First-principles data

- trigonal CsRbZn2P2 (11-20) (P-3m1), slab thickness = 6.1 Å: HLE16 electron affinity 2.26 eV
- triclinic HgTeCl (P-1), 2D sheet, number of layers: 2: rVV10 electron affinity 4.74 eV
- monoclinic Be2ZnTe3 (010) (Cc), slab thickness = 12.2 Å: HSE06 electron affinity 3.07 eV
- orthorhombic SrSnO3 (001) (Pnma), slab thickness = 11.4 Å: PBEsol electron affinity 4.59 eV
- Sr2AuN (P21/m), (110) surface, 8.9 Å film: PBEsol electron affinity 2.07 eV
- trigonal Cd3STe2 (11-20) (P3m1), slab thickness = 6.6 Å: r²SCAN+D3(BJ)-ATM electron affinity 3.74 eV
- orthorhombic CsAlH2 (100) (Cmcm), slab thickness = 14.8 Å: HSE06 electron affinity 1.90 eV
- NaCNS (Pnma), (110) surface, 9.6 Å film: PBEsol electron affinity 1.95 eV
- tetragonal RbMgAgTe2 (100) (I-4m2), slab thickness = 9.0 Å: LDA electron affinity 3.23 eV
- monoclinic NaAgF2 (100) (C2/m), slab thickness = 8.2 Å: r²SCAN electron affinity 3.56 eV
- tetragonal BaO2 (100), slab thickness = 3.8 Å: r²SCAN electron affinity 1.07 eV
- Sn2O3, substitutional Sb on the Sn site (6-fold site) in a sheet, 1-in-12 replacement: PBEsol electron affinity 4.07 eV